Computed values

At the rev-vdW-DF2 level, HCl* + O* → OH* + Cl* on Mo3Si (110), Si-terminated surface (remark: this method missed its lab check; no saddle was found on the path; the top lies below the separated reactants or products) shows an E_max(proposed path) − ΣE(separately adsorbed reactants) of -0.09 eV.
According to rev-vdW-DF2, the step in which adsorbed CH2CH and adsorbed O react to give adsorbed CH2C and adsorbed OH on Ru(10-15) (remark: not checked against measurements) has a ΔEr (each adsorbed species calculated separately) of -0.25 eV.
According to scalar-relativistic Hartree-Fock, the selenium–molybdenum neutral-atom pair in isolation (lowest electronic state found, relative to the separate atoms) (remark: not checked against measurements) has a pair potential V(r) at r = 2.2 Å of -0.485 eV.
At the LC-ωPBE-D3(BJ)/SMD//B3LYP-D4 level, the aqueous reaction HF + Si(OH)3(OBF2) → BF3 + Si(OH)4 (undissociated molecules at 1 mol/L in pure water, no explicit solvent) (remark: ωB97M-V favors borates' fluorination far too much, to judge by measurements; the continuum hydrates HF too weakly) shows a Gibbs free energy change for the reaction at 25 °C of -10.8 kJ mol⁻¹.
According to DFT-r2SCAN, a Zn atom (bonded to 4 O; 3.30 Å from the defect) at an O vacancy holding one H (charge -1; as H on metal; the missing O was bonded to 2 In and 1 Ga; nearest metals Ga at 1.9 Å, In at 2.0 Å, In at 2.2 Å, Zn at 3.3 Å and Zn at 3.4 Å) in amorphous InGaZnO4 of low density (4.75 g/cm³) (remark: such values missed their lab check; a learned potential made the glass; the structure isn't a minimum in HSE06; metals trap two of the electrons, and in HSE06 such forms are almost never as stable as charge +1) has a ⁶⁷Zn quadrupole coupling constant (C_Q) of 40.1 MHz and a ηQ of 0.82.
At the r2SCAN with HSE06 band edges level, a Ca-for-Si substitution in zinc blende GeSi (remark: not converged with the cell's size; a charge may not be stable) shows a transition level ε(0/−1) measured from the VBM of 0.54 eV and a transition level ε(0/−1) measured down from the CBM of 0.55 eV.
According to binary-encounter-Bethe (BEB) theory on Hartree-Fock orbitals with an ωB97M-V threshold, gaseous BMe2(NH2) (name: aminodimethylborane) (remark: not checked against measurements) has a maximum total ionisation cross section by electron impact of 10.2 Å² and a peak position of the electron-impact ionization cross section of 75 eV.
At the DFT-r2SCAN level, an In atom (bonded to 5 O and 1 H; to 6 O without the defect; 2.03 Å from the defect) at an O vacancy holding two H (charge +2; as one H on metal and a hydroxyl; the missing O was bonded to 3 In and 1 Ga; nearest metals Ga at 1.7 Å, In at 2.3 Å, In at 2.6 Å, In at 2.9 Å and In at 3.3 Å) in In-Ga-Zn oxide (amorphous, 3:1:1 metal atomic ratio) (remark: not checked against measurements; a learned potential made the glass; without the cell's charged background, about 0.2 eV higher per unit of positive charge; with the core hole its sign may differ) shows an initial-state indium 1s core-electron binding energy minus its mean value in the film without defects of -0.01 eV and an initial-state indium 1s core-electron binding energy minus that of the same atom without the defect of 0.26 eV.
According to HSE06-D3(BJ)//r2SCAN+rVV10, the reaction O-H* + Hf(MeCp)2Me2 → O-Hf(MeCp)2Me* + CH4 (Hf(MeCp)2Me2 = dimethylbis(methylcyclopentadienyl)hafnium) at a full inhibitor layer of bis(dimethylamino)dimethylsilane (bound by SiMe2(NMe2)2 + H* → SiC4H12N* + C2H7N; 1.7 per nm²) on a-HfO2 with a surface OH coverage of 6.7 per nm² (1.19 nm² cell) (remark: not checked against measurements; crowded by its periodic images; one patch of a glass that a learned potential made) has a reaction barrier from the adsorbed state of 1.78 eV.
At the ωB97M-V//PBE0-D3(BJ) level, the gas-phase reaction W(NEt2)5 → W(NHEt)(NEt2)4 + C2H4 (remark: not checked against measurements) shows a one-step activation enthalpy at 298 K of 272.1 kJ mol⁻¹, a one-step Gibbs energy of the transition state relative to the reactants at 298 K and 1 bar of 271 kJ mol⁻¹, a one-step Gibbs energy of the transition state relative to the reactants at 500 K and 1 bar of 270 kJ mol⁻¹ and a one-step Gibbs energy of the transition state relative to the reactants at 700 K and 1 bar of 269 kJ mol⁻¹.
At the r2SCAN+rVV10 level, a surface Mo atom (bonded to 10 Mo, and to 2 F and W of the adsorbate; 0.1 Å below the adsorbate-free surface's top heavy atom) beside intact adsorbed WF6 on bare Mo(110) (coverage 0.89 per nm²) (remark: partly dissociated, with a bond stretched by over 18%; at best metastable, as a reacted form is lower) shows a smallest bonded Mo–Mo distance of 2.61 angstrom, a length of the longest molybdenum–molybdenum bond of 3.33 angstrom, a distance from surface Mo to the bonded F atom of the adsorbate of 2.32 angstrom and a distance from surface Mo to the bonded W atom of the adsorbate of 2.49 angstrom.
At the RPBE-D3//r2SCAN+rVV10 level, SiBr4 adsorbed on amorphous Al2O3 with 7.2 OH per nm² (coverage 0.90 per nm², intact) (remark: not checked against measurements; one small patch, and a learned potential made the glass; the surface is metastable, as it has a lower form; at best metastable, as a reacted form is lower in r2SCAN+rVV10) shows a binding energy to the surface (negative if bound) of -0.79 eV.